Calculated properties

Compound & System & Method & Remark & one third of the trace of the 29Si hyperfine tensor A, atom with the most spin, charge state +2 [MHz] \\
\hline
substitutional silicon defect (Si_C) near the SiO2-on-SiC interface (4H polytype, (1-100) plane) & 4H-SiC side of interface 1, depth 5.6 Å, site with 4 Si neighbors & HSE & one site in one model; this method missed its lab check & -2.2 \\